Simulation summary

Task: estimate the PBE result for ordered W0.25Mo0.75 [P4/mmm] (with +1.5% equibiaxial strain applied parallel to (001)).
Answer: density of states within about 0.4 eV of the Fermi level 0.592 states/eV per atom

Task: estimate the PBE+D3 result for a neutral Bi-on-Te antisite defect (next to 2 Sb) in BiSb3Te6 [Cm] (30 atoms/cell).
Answer: density of states within about 0.4 eV of the Fermi level 0.222 states/eV per atom

Q: What does PBEsol give for a neutral B interstitial in HfZr2TiN4 [R3m] (32-atom cell)?
A: The density of states within about 0.4 eV of the Fermi level is 0.335 states/eV per atom.

Q: What does PBEsol give for a neutral vacancy on the W sublattice in WIrO6 [P4/mmm] (32 atoms/cell)?
A: The density of states within about 0.4 eV of the Fermi level is 0.469 states/eV per atom.